Calculated properties

| Crystal | System | Theory | Remark | net areal density of Ru atoms added per cycle at 100 °C [atoms/nm²] | net areal density of Ru atoms added per cycle at 200 °C [atoms/nm²] |
|---|---|---|---|---|---|
| thermal Ru ALD recipe on Ru(0001) with Ru(CH2CHCH2)2(cycloocta-1,5-diene) dosed first and (CH3)2NNH2 second | doses: 10 Pa for 2 s then 100 Pa for 10 s, with 5 s purges, cod: 1,5-cyclooctadiene | a mean-field microkinetic model on RPBE//rev-vdW-DF2 (worse than guessing on published processes) | this model missed its lab check; the model has no sink for the precursor's carbon, so any that stays limits growth; no growth of Ru, with solid C favoured; that may be false, as this functional puts deposition too far uphill | 0.00 | 0.00 |